Calculated properties

wurtzite ZnO (space group P63mc), Ir on Zn's site, charge +2, spin 1/2, about Cs symmetry, nucleus: O with 4 Zn at 1.94 to 1.98 Å, 5.05 Å from the atom with the most spin, mean of 2 alike
functional: HSE06
remark: sensitive to the k-mesh; rough, as it's sensitive to the k-mesh
isotropic hyperfine parameter a for ¹⁷O: -2.72 MHz
uniaxial hyperfine constant b of the oxygen-17 nucleus (A∥ = a + 2b): -0.88 MHz

dissociation of adsorbed MoCl5 into adsorbed MoCl4 and Cl on I-covered, Si-terminated tetragonal MoSi2(112) (5.6 I nm⁻²), 1.24 nm² cell
functional: harmonic transition-state theory on RPBE//rev-vdW-DF2
remark: the surface itself rearranges; the layer rearranges into a higher form than its reference, and a lower one may exist; the search may have missed a lower arrangement of the layer; the reactant is unbound in this method, so this means little
log10(k1/s⁻¹), forward step, T = 200 °C: -1.3
log10(k1/s⁻¹), forward step, T = 300 °C: 1.0
log10(k1/s⁻¹), forward step, T = 400 °C: 2.6

B1 PbS, strontium-on-lead substitution, with the pure elements as reservoirs
functional: rev-vdW-DF2 with HSE06 band edges
remark: not checked against measurements
E_form (EF at midgap): -3.35 eV
equilibrium charge state for a mid-gap Fermi level: 0.00 e

bare monoclinic ZrO2(-111), surface O atom (bonded to 2 Zr, and to Ti of the adsorbate; level with the adsorbate-free surface's top heavy atom; one of 2 alike) beside the adsorbed product of the step TiCl3* → TiCl2* + Cl* (earlier: TiCl4 dissociates at its bond to Cl), coverage 0.75 per nm²
functional: r²SCAN on r²SCAN+rVV10 geometries
remark: the product may have lower forms
ground-state partial charge on O from Bader analysis: -1.22 e
Q_Bader of O (final state, incl. core-hole charge): -0.78 e
difference between the highest and lowest initial-state O 1s shifts of like atoms: 0.08 eV

thermal ALD of Ti5Si3 on Si/Ti-terminated Ti5Si3(0001) from TiCl4, then SiH3Cl, doses: 10 Pa for 2 s then 100 Pa for 10 s, with 5 s purges
functional: a mean-field microkinetic model on rev-vdW-DF2 (worse than guessing on published processes)
remark: this model missed its lab check; some by-products' volatility is assumed; no growth of Ti5Si3; that may be false, as this functional puts deposition too far uphill
net GPC (Si, 100 °C): 0.00 atoms/nm²
net GPC (Ti, 100 °C): 0.00 atoms/nm²
net GPC (Si, 200 °C): 0.044 atoms/nm²
net GPC (Ti, 200 °C): 0.022 atoms/nm²

aqueous conversion of [Pb(C2H4NO2)(OH)(H2O)] (distorted seesaw, singlet, ligand bound by 1 amine N and 1 carboxyl O) to [Pb(C2H4NO2)(OH)] (trigonal pyramidal, singlet, ligand bound by 1 amine N and 1 carboxyl O), balanced by liquid water; ligand, in any protonation state: glycinate
functional: LC-ωPBE-D3(BJ)/SMD//B3LYP-D4 with no outer waters
remark: not checked against measurements
standard Gibbs free energy change at 25 °C: -6.2 kJ mol⁻¹

cubic Mo3Al (space group Pm-3n), freestanding 0.61-nm-thick (110)-oriented thin film, 7 atomic layers, both faces Mo-terminated and cut 0.87 Å above the next Al layer
functional: PBEsol on rescaled r²SCAN geometries
remark: functionals differ widely on its moments
DOS at EF: 1.33 states/(eV atom)

F-43m ZnSe host with lithium incorporated at 3.12% of the zinc lattice positions (6.9×10²⁰ cm⁻³), periodic array of neutral dopants, at the undoped r2SCAN lattice, no spin-orbit coupling
functional: r²SCAN
remark: not checked against measurements
E_VBM − EF of the pure host at equal hole concentration with a homogeneous compensating background charge: 0.143 eV

a-InGaZnO (In:Ga:Zn = 1:4:1), Ga atom (bonded to 4 O; 3.30 Å from the defect) at interstitial H (charge +1; as a hydroxyl; nearest metals Ga at 2.4 Å, Ga at 2.4 Å, Ga at 2.8 Å, Zn at 2.9 Å and Ga at 3.0 Å)
functional: r²SCAN
remark: not checked against measurements; a learned potential made the glass; without the cell's charged background, about 0.2 eV higher per unit of positive charge; with the core hole its sign may differ
initial-state Ga 1s core-level binding energy shift relative to the Ga average in the defect-free film: 0.08 eV
Ga 1s binding energy shift in the initial-state approximation, relative to the same atom without the defect: -0.02 eV

dissociation of adsorbed Ti(CH3CH(CH3)O)4 into Ti(CH3CH(CH3)O)3* plus CH3CH(CH3)O* on C54-structured TiSi2(111), Si-terminated, preloaded with 7.7 Cl per square nanometre, 1.82 nm² cell
functional: rev-vdW-DF2
remark: this method missed its lab check on clean surfaces' barriers; the surface itself rearranges; the layer rearranges into a higher form than its reference, and a lower one may exist; may include a further rebuilding of the surface; any barrier to entering the layer is left out
ETS − E(gas-phase reactant): 0.06 eV

H_i in a-In-Ga-Sn-O (In:Ga:Sn = 1:1:1)
functional: HSE06 (relaxed in HSE06)
remark: a learned potential made the glass; not checked against measurements; leaves out levels buried in the valence band; some of its traps are shallow in r2SCAN, and may ionise in a larger cell
standard deviation of the occupied single-particle (Kohn-Sham) defect level across sites, hydroxyl beside two trapped electrons, q = -1: 0.40 eV

a-La2Hf2O7, reaction La-O + HF → La-F + H-O of one molecule with one La-O bond, at one 2.43 Å bond picked for a low transition state, with the attacked La bonded to 5 O, and the leaving O to 1 Hf and 2 La at angles of 118° and 129° to the bond, in the product
functional: r²SCAN+rVV10
remark: a learned potential made the glass; other bonds change too; the molecule falls apart with no barrier; the attacked bond doesn't fully break
Bader charge on the attacked La atom: 2.18 e
net Bader charge on the departing O: -1.32 e
Bader charge q of the F from the incoming molecule: -0.84 e
transferred-H Bader charge: 0.59 e

the reaction Al(iPr-amd)* → Al* + iPr-amd* on Al/Cu-terminated η2-CuAl(001) (axes b < c < a), iPr-amd: N,N'-diisopropylacetamidinate
functional: rev-vdW-DF2
remark: this method missed its lab check
barrier height from the adsorbed reactant to the transition state: 0.63 eV

wet-etch step in which aqueous H3O⁺ breaks the Si-F bond of Si(SiH3)3-F (a model cluster for silicon previously etched with a halogen) by acid hydrolysis, 4 further explicit waters, etchant at 1 mol/L, associative path
functional: PBE0-D3(BJ)/SMD//B3LYP-D4
remark: this method missed its lab check; in ωB97M-V/SMD it lies below a neighboring minimum, so is no barrier from that side; probably too high, as the hydronium must stay beside the bond
ΔG(separated reactants → TS2) for Si–F bond cleavage with transfer of hydrogen at 25 °C: 65.5 kJ mol⁻¹

P6₃mc phase of InN with 2.78% of its indium atoms replaced by germanium (8.9×10²⁰ cm⁻³), periodic array of neutral dopants, at the undoped r2SCAN lattice, no spin-orbit coupling
functional: LAK on r²SCAN geometries
remark: the same calculation in HSE06 missed its lab check
calculated ΔEg on doping (host-like band edges): -0.054 eV

amorphous gallium zinc oxide with an atomic Ga:Zn ratio of 5:1, O atom (neighbours Ga at 1.89 Å (which has 3 O), Ga at 1.98 Å (5 O), Ga at 2.06 Å (5 O); 3.02 Å from the defect) at an O vacancy (charge 0; the missing O was bonded to 3 Ga and 1 Zn; nearest metals Ga at 1.4 Å, Ga at 1.8 Å, Zn at 2.6 Å, Ga at 2.8 Å and Ga at 3.5 Å)
functional: HSE06 ΔSCF on r²SCAN geometries
remark: not checked against measurements; a learned potential made the glass; includes a lasting rearrangement of the glass
core-electron binding energy shift ΔCEBE of O 1s from the O mean in the defect-free film: -1.24 eV

a-InGaZnO (In:Ga:Zn = 5:1:3), O atom (bonded to 2 In and 1 Zn; 3.22 Å from the defect) at an O vacancy (charge 0; the missing O was bonded to 2 In and 2 Zn; nearest metals Zn at 1.5 Å, In at 1.9 Å, In at 2.0 Å, Zn at 2.9 Å and Zn at 3.5 Å)
functional: r²SCAN
remark: not checked against measurements; a learned potential made the glass; the structure isn't a minimum in HSE06; with the core hole its sign may differ
initial-state O 1s core-level binding energy shift relative to the O average in the defect-free film: -0.22 eV
O 1s binding energy shift in the initial-state approximation, relative to the same atom without the defect: -0.10 eV

a Ga dangling bond (backed by three N) with added F near the interface of HfO2 on GaN(0001), 0.7 Å into the GaN from interface 1, the Ga face, (0001), of GaN against HfO2
functional: HSE06
remark: one site in one model; shallow levels aren't counted; a lower structure may be missing; the passivant also bonds to other atoms
stable charge state across the GaN band gap: 0.00 e

amorphous In-Ga-Zn oxide (In:Ga:Zn = 5:1:6), In atom (bonded to 6 O; 2.91 Å from the defect) at interstitial H (charge -1; as a hydroxyl; nearest metals Zn at 2.6 Å, In at 2.7 Å, Ga at 2.8 Å, In at 2.9 Å and In at 2.9 Å)
functional: r²SCAN
remark: not checked against measurements; a learned potential made the glass; it may ionize in a larger cell; metals trap two of the electrons, and in HSE06 such forms are almost never as stable as charge +1; without the cell's charged background, about 0.2 eV higher per unit of positive charge; with the core hole its sign may differ
initial-state In 1s core-level binding energy shift relative to the In average in the defect-free film: 0.04 eV
In 1s binding energy shift in the initial-state approximation, relative to the same atom without the defect: 0.11 eV

SiH3SiHSiH3 adsorbed on Si-terminated IrSi(011) (axes b < a < c) precovered with 8.9 Cl per nm², 1.57 nm² cell
functional: rev-vdW-DF2
remark: this method missed its lab check on clean surfaces; the layer rearranges into a higher form than its reference, and a lower one may exist; an adsorbate has partly split; an adsorbed state may be short-lived
adsorption energy relative to that on the clean surface (positive = destabilized): 1.63 eV

adsorbate-free InP(110), reaction H2O(g) → OH* + H* (dissociative adsorption; OH goes to the In atom and H to the P atom) at two top atoms that face each other across a trough (bare In and bare P), 1.47 nm² cell
functional: r²SCAN+rVV10
remark: its k-points omit Γ, so the gap may be too wide
calculated gap between the highest occupied and lowest unoccupied levels of the unreacted thin slab (surface states included): 1.96 eV
calculated electronic gap of the thin slab model with its surface states in the TS structure: 1.93 eV
calculated thin-slab Eg including surface states in the adsorbed-product state: 1.89 eV

the aqueous cleavage of the Si-Si bond of SiF3-SiH(SiH3)2 (a cluster model of silicon) by OH⁻, 3 further explicit waters, etchant at 1 mol/L, associative path
functional: PBE0-D3(BJ)/SMD//B3LYP-D4
remark: this method missed its lab check
free energy of intermediate 1 (adduct) at 25 °C with respect to the separated reactants: -67.7 kJ mol⁻¹
G_rel of the second TS (Si–Si bond rupture, 25 °C, zero at the isolated reactants): -16.3 kJ mol⁻¹
ΔG(IM2) relative to isolated reactants (bond cleaved, new group on central atom, T = 25 °C): -36.4 kJ mol⁻¹
INT3 free energy at 25 °C referenced to infinitely separated reactants (after bond scission, with a new group on the reaction center): -22.8 kJ mol⁻¹
Gibbs free energy of the product complex relative to the separated reactants at 25 °C: -146.2 kJ mol⁻¹

substitutional defect Pt_S in an unsupported 1T-HfS2 sheet one monolayer thick
functional: HSE06
remark: a hybrid suits the metal reservoir poorly; a lower bound, as the guest's own compounds aren't counted; not checked against measurements
formation energy of the neutral defect under Hf-rich conditions, with μ_Pt referenced to fcc Pt: -0.43 eV
formation energy of the neutral defect under S-rich conditions, with μ_Pt referenced to fcc Pt: 2.23 eV

B4C (space group Cm), interstitial Li
functional: HSE06
remark: the carriers may be the host's own; a lower state may be missing; a further charge may be stable; this method missed its lab check
sole stable charge state: 1 e